triclinic ordered BeAs$_{0.5}$P$_{3.5}$ (P1, no. 1) by PET-OMAD-S (machine-learned potential) → formation energy -0.11 eV per atom
rhombohedral Ba$_{2}$Au (R$\bar{3}$m, no. 166), at the lattice parameters of Ba$_{2}$Pt by r2SCAN → mean distance to the closest neighbouring atom 3.220 Å, mean Au-site bond distance (CN = 6) 3.220 Å